compound & space group & case & functional & result \\
\hline
BaSr & - & (001) surface slab, about 10 Å thick, with Ca for the outermost Sr & HSE06 & computed band gap 0.00 eV \\
Mg4Ge2SnSiN8 & C2, #5 & - & MACE-MPA-0 (machine-learned potential) & formation energy -0.68 eV/atom \\